Computed values

Al4Sb3As in P-43m, cubic, Ti_i, chemically ordered alloy by HSE -> r_min(Ti–Al), charge state q = +2 2.83 Å